Computed values

When monoclinic niobium oxynitride (C2/m) is calculated with r2SCAN, the formation energy per atom is -1.93 eV per atom. When Na2UHfN4 (P2/m) is calculated with r2SCAN+SOC, the SOC-induced valence-band spin splitting is 0.00 meV, the coefficient α of the SOC-induced valence-band spin splitting is 0.00 eV Å, the conduction band spin-splitting energy is 0.00 meV and the conduction-band spin-splitting constant α is 0.00 eV Å. We ran r2SCAN on monoclinic Sc$_2$Ti$_4$Cu$_3$N$_3$ (scandium titanium copper nitride) (C2/c) and found that its average Bader volume per Sc atom is 11.0 Å^3, its average Bader volume per Ti atom is 9.8 Å^3, its average Bader volume per Cu atom is 19.5 Å^3 and its average Bader volume per N atom is 11.9 Å^3. We ran r2SCAN on tetragonal intermetallic V$_2$RhPd (P4/mmm) and found that its magnetic moment is 0.00 μB/atom. We ran r2SCAN+rVV10 on K2Sc2PuS6 (C2/m) and found that its nearest-neighbour bond length d(Sc–S) is 2.59 Å, its nearest-neighbour bond length d(Pu–S) is 2.67 Å and its nearest-neighbour bond length d(K–S) is 3.14 Å. We ran r2SCAN+rVV10 on triclinic C$_7$H$_{13}$Cl$_2$Mo$_2$NO$_6$ (P$\bar{1}$) and found that its nearest-neighbour bond length d(H–O) is 0.98 Å, its nearest-neighbour bond length d(N–H) is 1.03 Å, its nearest-neighbour bond length d(H–C) is 1.08 Å, its nearest-neighbour bond length d(C–O) is 1.42 Å, its nearest-neighbour bond length d(Mo–O) is 1.68 Å and its nearest-neighbour bond length d(H–Cl) is 2.08 Å. We ran r2SCAN on orthorhombic intermetallic BaIn$_5$ (Cmmm) and found that its In–In nearest-neighbor distance is 3.06 Å and its nearest-neighbour bond length d(Ba–In) is 3.56 Å. We ran r2SCAN on NiAs-type niobium monosulfide and found that its 400–700 nm absorption cross section per volume of a sphere in water in the small-particle limit is 16 μm²/μm³ and its 700–1350 nm absorption cross section per volume of a sphere in water in the small-particle limit is 4.8 μm²/μm³.